1. Al₂SeS (space group P3m1): LDA mean atomic volume 22 Å3/atom